At the r²SCAN+rVV10 level, C11H11NO3 in #2 shows a K0 of 14 GPa.

At the DFT-r2SCAN level, Ga2IrLa2 in #12 shows a K0 of 68 GPa.